Computed values

ScInGeSiO$_{7}$ in No. 1 / SevenNet-0+D3(BJ) (machine-learned potential) / heat of formation -2.49 eV/atom
TeCrO6 in Pm / DFT-PBE (remark: doubtful: it includes the strain energy of another functional's geometry) / heat of formation -0.80 eV/atom
2H-tantalum(IV) sulfide in No. 194, sheet, 1 layer / MS2 (remark: doubtful: it includes the strain energy of another functional's geometry) / heat of formation -1.10 eV/atom
Ti$_{5}$TaAl$_{2}$C$_{4}$ in No. 156 / DFT-PBEsol / heat of formation -0.82 eV/atom
ScInAl$_{2}$O$_{6}$ in No. 146 / DFT (LDA) / heat of formation -3.09 eV/atom
ordered Hf$_{0.8}$Ti$_{0.2}$Se$_{2}$ in No. 12 / DFT (LDA) (remark: doubtful: it includes the strain energy of another functional's geometry) / heat of formation -1.33 eV/atom
HfS$_2$Se$_2$Ta in P2/m, sheet, 1 layer / PBE+D3(BJ) / heat of formation -1.11 eV/atom
Sc2O3 in C2/m / DFT (r2SCAN) / heat of formation -3.79 eV/atom; vs observed: Sc2O3 (Ia-3): formation enthalpy -1910.6 kJ/mol
TaSiC2 in P3m1 / DFT (LDA) (remark: doubtful: it includes the strain energy of another functional's geometry) / heat of formation 0.10 eV/atom
ZrTa5C6 in P-3m1 / DFT-PBE / heat of formation -0.72 eV/atom
BaSrPbHfO$_{6}$ in No. 216 / WC (remark: doubtful: it includes the strain energy of another functional's geometry) / heat of formation -2.56 eV/atom
BaSrBiCl in No. 123 / PET-OMat-S (machine-learned potential) / heat of formation -1.52 eV/atom
chromium(III) bromide, sheet / DFT-PBEsol / heat of formation -0.93 eV/atom
NbWSe$_{3}$Te in No. 6 / PBE+D3(BJ) / heat of formation -0.57 eV/atom
LiZn in No. 221 / PBE+D3 (remark: doubtful: it includes the strain energy of another functional's geometry) / heat of formation -0.20 eV/atom
LiBiI$_{4}$ in No. 74 / DFT-PBE / heat of formation -0.84 eV/atom
PtNiGeSi in No. 31 / WC (remark: doubtful: it includes the strain energy of another functional's geometry) / heat of formation -0.48 eV/atom
HfSSe in P3m1, sheet, 1 layer / vdW-DF-cx (remark: doubtful: it includes the strain energy of another functional's geometry) / heat of formation -1.52 eV/atom
ordered W$_{0.5}$Mo$_{0.5}$Si$_{2}$ in No. 123 / DFT-PBEsol / heat of formation -0.53 eV/atom
Ru2CoNi3Al6 in Cmmm / r2SCAN+rVV10 / heat of formation -0.68 eV/atom
PdIr3Si8 in Cmmm / MACE-MPA-0 (machine-learned potential) / heat of formation -0.43 eV/atom
ordered Ga$_{0.5}$Sc$_{1.5}$BN$_{3}$ in No. 8 / PET-OMAD-S (machine-learned potential) / heat of formation -1.05 eV/atom
SnBiInTe$_{4}$ in No. 160, sheet, 1 layer / DFT (LDA) / heat of formation -0.21 eV/atom
In6Ga4P6Sb3As in Pm / DFT-PBEsol (remark: doubtful: it includes the strain energy of another functional's geometry) / heat of formation -0.14 eV/atom
barium metagermanate in No. 194 / DFT-PBEsol / heat of formation -2.27 eV/atom
ordered In$_{0.2}$Ga$_{0.2}$Al$_{0.6}$As in No. 8 / vdW-DF2 / heat of formation -0.53 eV/atom
ordered Hf$_{0.75}$Zr$_{0.25}$S$_{1.25}$Se$_{0.75}$ in No. 8 / MACE-MPA-0 (machine-learned potential) (remark: doubtful: it includes the strain energy of another functional's geometry) / heat of formation -1.48 eV/atom
SiGeAs$_{2}$O in No. 4 / PBE+D3 / heat of formation -0.52 eV/atom
Fe$_{2}$Co$_{2}$PtNi in No. 38 / DFT-PBEsol / heat of formation -0.06 eV/atom
NbP in I41md / DFT (r2SCAN) (remark: doubtful: it includes the strain energy of another functional's geometry) / heat of formation -1.10 eV/atom
ordered InSbTe$_{1.5}$Se$_{1.5}$, sheet / DFT-PBE / heat of formation -0.26 eV/atom
GeSSe in No. 7 / DFT-PBEsol (remark: doubtful: it includes the strain energy of another functional's geometry) / heat of formation -0.26 eV/atom